First-principles data

formula	case	functional	remark	¹⁷O quadrupolar coupling constant C_Q [MHz]
InGaZnO4 quenched into the amorphous state at 270 K ps⁻¹	O atom (bonded to 3 In and 1 Zn; 3.20 Å from the defect) at an O vacancy (charge +2; the missing O was bonded to 3 In; nearest metals In at 2.3 Å, In at 2.5 Å, In at 2.7 Å, In at 3.2 Å and Ga at 3.5 Å)	HSE06 on r2SCAN geometries	such values missed their lab check; a learned potential made the glass	-2.39